[r2SCAN+rVV10] bare InSb(110) surface, reaction AsH3(g) → AsH2* + H* (dissociative adsorption; AsH2 goes to the In atom and H to the Sb atom) at two bonded surface atoms (bare In and bare Sb), 1.80 nm² cell: bond distance of the new As-In bond in the product state = 2.63 Å, bond distance of the new H-Sb bond in the product state = 1.75 Å